Simulation summary

| Crystal | Case | Functional | Remark | Result |
|---|---|---|---|---|
| freestanding (100)-oriented HfO2 thin film 8 cation layers thick, cut from the ferroelectric orthorhombic Pca2_1 phase | polar axis along c, in-plane lattice parameters relaxed, areas refer to the as-cut cell, clean surfaces | HSE06 on r2SCAN+rVV10 geometries | not checked against measurements; the k-mesh can miss a band edge | ionisation energy (mean of both faces) 8.79 eV; electron affinity (mean of both faces) 3.03 eV; theoretical band gap (counting any surface states) 5.77 eV |
| free-standing fluorite (Fm-3m) CeO2(110) slab with 8 cation layers | H2O coverage of 6 per 42 Å² on each side | r2SCAN+rVV10 | not checked against measurements; some molecules are loosely bound and turn easily; sensitive to the arrangement of H; the k-mesh can miss a band edge | ionisation energy (mean of both faces) 7.06 eV; electron affinity (mean of both faces) 4.84 eV; theoretical band gap (counting any surface states) 2.23 eV |
| freestanding (011)-oriented Hf0.5Zr0.5O2 thin film 6 cation layers thick, cut from the ferroelectric orthorhombic Pca2_1 phase | P ∥ c, alternating Hf/Zr planes, unpassivated | r2SCAN+rVV10 | not checked against measurements; it may have no barrier to the lower form; only metastable; the k-mesh can miss a band edge | ionisation energy (polarization's positive face) 5.68 eV; ionisation energy (polarization's negative face) 6.37 eV; electron affinity (polarization's positive face) 2.31 eV; electron affinity (polarization's negative face) 3.00 eV; theoretical band gap (counting any surface states) 3.37 eV |
| free-standing wz-GaN(0001) (bulk space group P6_3mc, thickness of 6 cation layers) | cell: 2×2, cell area: 35 Å², adsorbates per cell: 3 × (F⁻ on positive face + H⁺ on negative face) | r2SCAN+rVV10 | the same calculation in HSE06 missed its lab check; sensitive to the arrangement of H; the k-mesh can miss a band edge | ionisation energy (from the bulk band edge, polarization's positive face) 7.64 eV; ionisation energy (from the bulk band edge, polarization's negative face) 4.27 eV |
| a free-standing (0001) film of 4 cation layers cut from hexagonal (P-3m1) La2O3 | indexed on a 3.9 × 3.9 × 6.1 Å cell, 2×2 cell, with 3 H2O taken up on each face per 53 Å² cell | r2SCAN+rVV10 | not checked against measurements; the film left that phase as it relaxed, and what it became depends on the search; the phase may yet survive in DFT; sensitive to the arrangement of H; the k-mesh can miss a band edge | ionisation energy (mean of both faces) 4.46 eV; electron affinity (mean of both faces) 0.80 eV; theoretical band gap (counting any surface states) 3.66 eV |
| free-standing wz-ZnO(10-10) (bulk space group P6_3mc, thickness of 6 cation layers) | 1 adsorbed H2O per face in a 2×1 cell (34 Å²) | r2SCAN+rVV10 | not checked against measurements; sensitive to the arrangement of H; the k-mesh can miss a band edge | ionisation energy (mean of both faces) 5.91 eV; electron affinity (mean of both faces) 4.44 eV; theoretical band gap (counting any surface states) 1.47 eV |
| freestanding (001)-oriented ZrO2 thin film 2 cation layers thick, cut from the ferroelectric orthorhombic Pca2_1 phase | 2 × (2 F in place of one O) on each side of the 27 Å² cell, polar c-axis, sides named by the as-cut polarization direction | r2SCAN+rVV10 | not checked against measurements; the film left that phase as it relaxed, and what it became depends on the search; the k-mesh can miss a band edge | ionisation energy (polarization's positive face) 7.99 eV; ionisation energy (polarization's negative face) 7.99 eV; electron affinity (polarization's positive face) 3.24 eV; electron affinity (polarization's negative face) 3.24 eV; theoretical band gap (counting any surface states) 4.76 eV |
| freestanding (001)-oriented HfO2 thin film 6 cation layers thick, cut from the ferroelectric orthorhombic Pca2_1 phase | c as the polar axis, per 1×2 cell of area 52 Å²: 2 La replacing Hf in the innermost layers, 1 O missing, negative surface decorated with 2 H⁺ and positive surface with as many OH⁻ | r2SCAN+rVV10 | not checked against measurements; the doped film is only metastable; sensitive to the arrangement of H; the k-mesh can miss a band edge | ionisation energy (polarization's positive face) 6.56 eV; ionisation energy (polarization's negative face) 7.02 eV; electron affinity (polarization's positive face) 2.36 eV; electron affinity (polarization's negative face) 2.82 eV; theoretical band gap (counting any surface states) 4.20 eV |
| free-standing slab model of the anatase (I41/amd) TiO2 (101) surface containing 6 cation layers | before adsorption | HSE06 on r2SCAN+rVV10 geometries | not checked against measurements; the k-mesh can miss a band edge | ionisation energy (mean of both faces) 8.42 eV; electron affinity (mean of both faces) 4.70 eV; theoretical band gap (counting any surface states) 3.72 eV |
| freestanding (0001)-oriented α-Al2O3 (corundum structure, R-3c) film 4 cation layers thick | bare slab, Miller indices for a 4.8 × 4.8 × 13.0 Å cell | r2SCAN+rVV10 | not checked against measurements; the k-mesh can miss a band edge | ionisation energy (mean of both faces) 6.69 eV; electron affinity (mean of both faces) 1.32 eV; theoretical band gap (counting any surface states) 5.36 eV |